| crystal | system | theory | mean Zr-N bond length [Å] | mean Zr-C bond length [Å] | shortest intermolecular C-H contact [Å] | shortest intermolecular H-H contact [Å] | shortest intermolecular C-C contact [Å] |
|---|---|---|---|---|---|---|---|
| solid Zr(C16H25NSi)(NMe2)2 (C16H25NSi has SMILES CC(C)(C)[N-][Si](C)(C)[c-]1cc2c(c1)C1CCC2C1) | molecular crystal, space group Pbca, 8 formula units per primitive cell, an ordered model of a disordered crystal | rev-vdW-DF2 | 2.086 | 2.553 | 2.75 | 2.25 | 3.49 |